Crystal	Space group	System	Method	Remark	Result
ordered Hf0.5Zr0.5O2	Pc, #7	yttrium substituting for hafnium adjacent to fluorine substituting for oxygen, polar orthorhombic phase, Hf and Zr in alternate (001) planes, charge 0, on the O site with 2 Hf at 2.04 to 2.13 Å and 1 Zr at 2.17 Å	r²SCAN	such values missed their lab check	defect-induced change in the 1s binding energy of one oxygen atom 4.8 Å from the center of the defect (initial-state model, relative to the perfect crystal) 0.19 eV; defect-induced change in the 1s binding energy of one oxygen atom 4.9 Å from the center of the defect (initial-state model, relative to the perfect crystal) 0.19 eV
HfSiO4	I41/amd	P on Si's site next to a vacancy of O, charge -1	r²SCAN	such values missed their lab check	O 1s binding-energy shift from the defect-free crystal in the initial-state approximation (average of 2 atoms 1.9 Å from the defect center) -0.04 eV; defect-induced change in the 1s binding energy of one oxygen atom 2.2 Å from the center of the defect (initial-state model, relative to the perfect crystal) -1.86 eV; defect-induced change in the 2p binding energy of one silicon atom 2.9 Å from the center of the defect (initial-state model, relative to the perfect crystal) -0.45 eV; O 1s binding-energy shift from the defect-free crystal in the initial-state approximation (average of 2 atoms 3.1 Å from the defect center) -0.46 eV; O 1s binding-energy shift from the defect-free crystal in the initial-state approximation (average of 2 atoms 3.2 Å from the defect center) -0.30 eV; oxygen 1s initial-state core-level shift (CLS) in binding energy with respect to the pristine crystal, for the one atom with the lower value among 2 inequivalent types 3.3 Å from the center of the defect -0.52 eV
magnesium oxide	-	oxygen vacancy defect adjacent to lithium substituting for magnesium, charge -1	r²SCAN	such values missed their lab check	O 1s binding-energy shift from the defect-free crystal in the initial-state approximation (average of 4 atoms 2.4 Å from the defect center) -0.74 eV; defect-induced change in the 1s binding energy of one oxygen atom 3.2 Å from the center of the defect (initial-state model, relative to the perfect crystal) -0.72 eV
wurtzite BeO	P63mc	F on O's site next to F on O's site, charge -2	r²SCAN	such values missed their lab check	O 1s BE shift vs. defect-free bulk in the initial-state approximation (single atom 3.5 Å from the defect centre, higher-valued of 2 environments at this distance) -1.14 eV